{"formula": "K2NiF4-type calcium orthosilicate (1 0 0) surface", "case": "8.9 Å thick film", "xc": "PBEsol", "ionization energy [eV]": 4.16}
{"formula": "LaCuS2 (1 0 0) surface", "sg": "Pnma", "case": "14.3 Å thick film", "xc": "r2SCAN", "ionization energy [eV]": 5.06}
{"formula": "BC8 elemental silicon (1 1 0) surface", "case": "4.7 Å film with H-terminated surfaces", "xc": "r2SCAN", "ionization energy [eV]": 5.18}
{"formula": "sodium metagallate", "case": "film with its surfaces parallel to the (010) planes, ≈7 Å thick, Na → Ag substitution at the outermost Na sites", "xc": "PBEsol", "ionization energy [eV]": 5.99}
{"formula": "molybdenum(IV) telluride", "sg": "P63mc", "case": "isolated sheet, 3-layer stack", "observed": "MoTe2 (P63/mmc): ionisation energy = 4.9 eV ((0001) face, photoemission)", "xc": "MS1", "remark": "doubtful", "ionization energy [eV]": 4.92}
{"formula": "MgHgO2 (0 0 1) surface", "sg": "C2/c", "case": "8.0 Å thick film", "xc": "HSE06", "ionization energy [eV]": 6.56}
{"formula": "Cs2InBiI6 (10-10) surface", "sg": "R-3", "case": "10.2 Å thick film", "xc": "BEEF-vdW", "ionization energy [eV]": 5.39}
{"formula": "wurtzite cadmium monoxide (10-10) surface", "case": "12.6 Å thick film", "xc": "r2SCAN", "ionization energy [eV]": 5.67}
{"formula": "zirconium(IV) oxide", "case": "film with its surfaces parallel to the (001) planes, ≈8 Å thick, O → Se substitution at the outermost O sites", "xc": "LDA", "ionization energy [eV]": 6.05}
{"formula": "Li2CaBr4 (1 1 0) surface", "sg": "C2/m", "case": "4.0 Å thick film", "xc": "PBEsol", "ionization energy [eV]": 6.91}
{"formula": "CdSnAsSb (0 1 0) surface", "sg": "Cc", "case": "4.5 Å thick film", "xc": "HLE16", "ionization energy [eV]": 6.11}
{"formula": "In2SbBi (1 1 0) surface", "sg": "I-42d", "case": "9.4 Å thick film", "xc": "HLE16", "ionization energy [eV]": 5.39}
{"formula": "Sn2Ge3Se2Te3 (11-20) surface", "sg": "R3m", "case": "4.2 Å thick film", "xc": "SCAN", "ionization energy [eV]": 4.97}
{"formula": "CsTlZn2Sb2 (11-20) surface", "sg": "P-3m1", "case": "11.3 Å thick film", "xc": "LDA", "ionization energy [eV]": 3.72}
{"formula": "CaAl2Se4", "case": "film with its surfaces parallel to the (100) planes, roughly 7 angstroms thick, using the ordered phase's crystallographic axes", "xc": "PBEsol", "ionization energy [eV]": 6.22}
{"formula": "La3CuO6", "case": "film with its surfaces parallel to the (110) planes, roughly 10 angstroms thick, using the ordered phase's crystallographic axes, outermost oxygen atoms replaced by selenium", "xc": "LDA", "ionization energy [eV]": 5.67}
{"formula": "Sn2PtSe6", "sg": "P-31m", "case": "isolated sheet, 4-layer stack", "xc": "vdW-DF2", "ionization energy [eV]": 6.13}
{"formula": "CaMgSbI", "sg": "R-3m", "case": "sheet, 2 layers", "xc": "r²SCAN+D3(BJ)", "ionization energy [eV]": 5.44}
{"formula": "BaSrSi (1 1 0) surface", "sg": "F-43m", "case": "10.9 Å thick film", "xc": "HSE06", "ionization energy [eV]": 2.76}
{"formula": "Fr2SnI4", "case": "film with its surfaces parallel to the (100) planes, roughly 12 angstroms thick, using the ordered phase's crystallographic axes", "xc": "HISS", "ionization energy [eV]": 5.10}
{"formula": "RuTlF6", "sg": "R-3m", "case": "(11-20) surface, 11.5 Å film", "xc": "PBEsol", "ionization energy [eV]": 7.62}
{"formula": "ScSiSe3", "sg": "R-3", "case": "sheet, 2 layers", "xc": "rMS-RPBEl", "ionization energy [eV]": 6.18}
{"formula": "YMoN3 (1 1 0) surface", "sg": "P21/m", "case": "8.9 Å thick film", "xc": "HISS+SOC", "ionization energy [eV]": 6.38}
{"formula": "Hg3Se2Te (0 1 0) surface", "sg": "Cc", "case": "6.7 Å thick film", "xc": "mBEEF", "ionization energy [eV]": 5.50}